Relaxed structures from a DFT study of HfCp2Cl2 adsorbed on Co(0001), with a full layer of H in fcc hollows

They can include metastable forms and reference structures, such as a clean host or a free molecule. Learned potentials proposed many of the starting structures, and made any amorphous part.

A slab (C10Cl2Co64H26Hf, net moment 115.7 μB), relaxed in r2SCAN+rVV10 with the first 32 atoms held:
103
Lattice="9.8533 0 0 -4.9267 8.5332 0 0 0 28" pbc="T T F"
Co 0 1.422 5
Co 2.463 1.422 5
Co 4.927 1.422 5
Co 7.39 1.422 5
Co -1.232 3.555 5
Co 1.232 3.555 5
Co 3.695 3.555 5
Co 6.158 3.555 5
Co -2.463 5.689 5
Co 0 5.689 5
Co 2.463 5.689 5
Co 4.927 5.689 5
Co -3.695 7.822 5
Co -1.232 7.822 5
Co 1.232 7.822 5
Co 3.695 7.822 5
Co 1.232 0.711 7.001
Co 3.695 0.711 7.001
Co 6.158 0.711 7.001
Co 8.622 0.711 7.001
Co 0 2.844 7.001
Co 2.463 2.844 7.001
Co 4.927 2.844 7.001
Co 7.39 2.844 7.001
Co -1.232 4.978 7.001
Co 1.232 4.978 7.001
Co 3.695 4.978 7.001
Co 6.158 4.978 7.001
Co -2.463 7.111 7.001
Co 0 7.111 7.001
Co 2.463 7.111 7.001
Co 4.927 7.111 7.001
Co -0.023 1.437 9.052
Co 2.441 1.436 9.052
Co 4.903 1.437 9.055
Co 7.366 1.437 9.053
Co -1.256 3.569 9.054
Co 1.208 3.57 9.053
Co 3.673 3.57 9.054
Co 6.135 3.569 9.055
Co -2.487 5.702 9.053
Co -0.024 5.702 9.054
Co 2.44 5.701 9.055
Co 4.903 5.703 9.053
Co -3.718 7.836 9.052
Co -1.254 7.836 9.052
Co 1.209 7.837 9.054
Co 3.671 7.836 9.051
Co 1.207 0.722 11.028
Co 3.676 0.726 11.037
Co 6.131 0.726 11.034
Co 8.601 0.727 11.031
Co -0.028 2.863 11.032
Co 2.447 2.863 11.031
Co 4.902 2.856 11.04
Co 7.368 2.858 11.042
Co -1.254 4.987 11.037
Co 1.209 4.991 11.043
Co 3.671 4.99 11.039
Co 6.136 4.991 11.034
Co -2.485 7.125 11.026
Co -0.019 7.128 11.037
Co 2.44 7.12 11.03
Co 4.904 7.127 11.035
H 2.455 0.008 11.944
H 7.368 0.01 11.943
H 1.212 2.159 11.929
H -1.248 6.41 11.947
H 4.906 0.011 11.969
H 9.821 0.005 11.957
H 3.671 2.139 11.967
H 6.14 2.144 11.967
H 8.605 2.141 11.965
H -0.019 4.279 11.969
H 2.445 4.281 11.97
H 4.905 4.279 11.963
H 7.369 4.28 11.968
H 1.211 6.413 11.966
H 3.681 6.41 11.955
H 6.139 6.42 11.952
H 8.413 0.726 13.998
H -2.221 7.154 13.995
H 5.533 5.493 14.163
H 3.298 6.595 14.248
Cl 1.403 1.171 14.674
C 8.284 0.183 14.921
C -2.61 6.713 14.9
C 6.12 5.862 14.991
C 3.288 7.313 15.055
Hf -4.41 7.982 16.115
C 8.228 0.754 16.212
C -2.124 6.947 16.205
H 8.312 1.805 16.444
C 5.927 5.545 16.364
C 3.167 7.015 16.44
H -1.307 7.6 16.471
H 5.169 4.89 16.762
H 3.059 6.033 16.871
C -2.929 6.21 17.106
C 3.164 8.236 17.147
Cl 1.095 0.494 18.193
H -2.823 6.198 18.179
H 3.115 8.347 18.218

A slab (C10Cl2Co64H26Hf, net moment 115.7 μB), relaxed in r2SCAN+rVV10 with the first 32 atoms held:
103
Lattice="9.8533 0 0 -4.9267 8.5332 0 0 0 28" pbc="T T F"
Co 0 1.422 5
Co 2.463 1.422 5
Co 4.927 1.422 5
Co 7.39 1.422 5
Co -1.232 3.555 5
Co 1.232 3.555 5
Co 3.695 3.555 5
Co 6.158 3.555 5
Co -2.463 5.689 5
Co 0 5.689 5
Co 2.463 5.689 5
Co 4.927 5.689 5
Co -3.695 7.822 5
Co -1.232 7.822 5
Co 1.232 7.822 5
Co 3.695 7.822 5
Co 1.232 0.711 7.001
Co 3.695 0.711 7.001
Co 6.158 0.711 7.001
Co 8.622 0.711 7.001
Co 0 2.844 7.001
Co 2.463 2.844 7.001
Co 4.927 2.844 7.001
Co 7.39 2.844 7.001
Co -1.232 4.978 7.001
Co 1.232 4.978 7.001
Co 3.695 4.978 7.001
Co 6.158 4.978 7.001
Co -2.463 7.111 7.001
Co 0 7.111 7.001
Co 2.463 7.111 7.001
Co 4.927 7.111 7.001
Co -1.255 7.835 9.05
Co 3.671 7.836 9.05
Co -0.024 1.436 9.053
Co 2.439 1.436 9.054
Co 4.904 1.436 9.054
Co 7.365 1.437 9.055
Co -1.257 3.568 9.056
Co 1.207 3.569 9.053
Co 3.672 3.568 9.055
Co 6.134 3.569 9.055
Co -2.487 5.701 9.054
Co -0.024 5.701 9.055
Co 2.44 5.701 9.055
Co 4.902 5.701 9.054
Co -3.719 7.836 9.053
Co 1.208 7.837 9.055
Co 1.21 0.726 11.025
Co 3.675 0.729 11.034
Co 6.138 0.723 11.036
Co 8.591 0.73 11.038
Co -0.031 2.862 11.038
Co 2.446 2.861 11.035
Co 4.9 2.856 11.041
Co 7.37 2.855 11.039
Co -1.252 4.988 11.031
Co 1.208 4.992 11.046
Co 3.67 4.985 11.03
Co 6.133 5.001 11.046
Co -2.494 7.121 11.034
Co -0.018 7.124 11.031
Co 2.435 7.127 11.035
Co 4.912 7.118 11.029
H 2.461 0.003 11.942
H 9.817 0.006 11.935
H 1.21 2.164 11.937
H -1.252 6.414 11.942
H 3.674 6.409 11.938
H 4.906 0.014 11.956
H 7.374 0.011 11.97
H 3.67 2.138 11.975
H 6.137 2.145 11.963
H 8.608 2.14 11.977
H -0.018 4.279 11.972
H 2.442 4.279 11.969
H 4.909 4.277 11.963
H 7.365 4.279 11.959
H 1.213 6.412 11.973
H 6.14 6.419 11.99
H 3.996 7.55 13.987
H -1.217 7.915 14.017
H -2.168 5.416 14.181
H 5.199 5.175 14.301
Cl 1.265 0.889 14.654
C 4.158 7.04 14.924
C -1.33 7.34 14.921
C -1.86 6.034 15.011
C 4.818 5.804 15.092
Hf -3.536 7.508 16.12
C 3.808 7.533 16.201
C -1.045 7.791 16.228
C -1.873 5.665 16.384
H 3.34 8.483 16.407
H 4.242 0.239 16.496
C 4.857 5.521 16.486
H -2.186 4.713 16.781
H 5.266 4.634 16.944
C -1.365 6.748 17.129
C 4.223 6.583 17.162
Cl 1.346 0.202 18.18
H 4.116 6.679 18.231
H -1.275 6.792 18.203
